Computed values

Within r2SCAN, Y2NbN3 [Immm, orthorhombic] is found to have a magnetic moment per atom of 0.00 μB/atom.
Within r2SCAN+rVV10, TlPd2Se3 [R-3m, rhombohedral] is found to have a calculated bandgap energy of 0.44 eV.
ThGa2 [I41/amd] was studied in r2SCAN+rVV10, for the best-conducting or the mean polarisation (remark: above a zero of ε1 at 0.15 eV that is too damped to count), where its lowest plasmon resonance energy (max-conductivity or avg. polarization) equals 14.35 eV.
Within r2SCAN, VSbO4 [C2/c, monoclinic] (remark: without LO-TO splitting) is found to have a highest optical phonon frequency at Γ of 950 cm⁻¹.
Within r2SCAN+rVV10, Fe3Rh2Sn [P-3m1, trigonal] is found to have a formation enthalpy of -0.21 eV/atom.
Within time-dependent LDA, RbAlO2 [Fd-3m, cubic] is found to have a TDDFT principal electron energy-loss peak position of 23.1 eV.
Within an independent-particle absorption spectrum (r2SCAN+rVV10, shifted to HSE06's gap), Ba2CaMoO6 [Fm-3m, cubic] is found to have a Δn at 589 nm of 0.000, a refractive index n (λ = 589 nm) of 2.23 and a calculated absorption onset offset E_onset − Eg of 0.41 eV.
Within anisotropic Eliashberg theory in r2SCAN, RbK7ZnSn [P3m1, trigonal] is found to have a superconducting transition temperature from anisotropic Eliashberg theory with the r2SCAN functional of 0.0 K.